{"compound": "AlCu", "space_group": "P4/mmm", "method": "r2SCAN", "remark": "doubtful: the cell and its end members may not have kept one structure", "enthalpy of mixing ΔH_mix with respect to pure Fm-3m copper and Fm-3m aluminum [meV per atom]": -172.5}